Calculated properties

Formula, Space group, expt., Method, Result
Ni2V8O15, C2/c, -, r²SCAN, mean ε2 of the transitions between bands from 800 to 2500 nm 12.8; mean absorption of a small sphere in water from 700 to 1350 nm 14.4 μm² per μm³; mean absorption of a small sphere in water from 400 to 700 nm 10.5 μm² per μm³
aluminium nitride, Pmn2_1, "AlN (P63mc): formation enthalpy -76.47 kcal/mol (single crystal, 298.15 K, direct nitridation calorimetry)", r²SCAN, formation energy -1.60 eV/atom
CsSiI3, R3m, -, r²SCAN, electronic permittivity 7.59
AgYP2S6, P-31c, -, "MPB, on r2SCAN with the gap of HSE06", shortest wavelength at which a waveguide's dispersion is anomalous 670 nm
CaYTe2, P4/mmm, -, r²SCAN, least plasma energy over polarisations 4.08 eV; ratio of the second-greatest to the greatest of the three principal plasma energies 1; share of sunlight that a flat surface absorbs 62 %; transmittance of daylight through a film 10 nm thick 91 %; plasmonic quality −ε1/ε2 at 633 nm 0.00; reflectance at 633 nm 5 %
HfZr5N6, C2/m, -, r²SCAN, calculated band gap 0.00 eV
delafossite CuYO2, R-3m, -, r2SCAN+U, density 4.99 g/cm³; energy above competing phases 16 meV/atom
tetragonal Nb5Ge3, -, -, r²SCAN, "least Grüneisen parameter of a zone-centre line above 50 cm⁻¹ 1.18; highest zone-centre line's Grüneisen parameter 1.68; highest zone-centre line's slope with pressure 2.87 cm⁻¹ per GPa; highest vibration at Γ, without the longitudinal shift 321 cm⁻¹; highest Raman-active line's slope with pressure 2.87 cm⁻¹ per GPa; bulk modulus under hydrostatic pressure 188 GPa"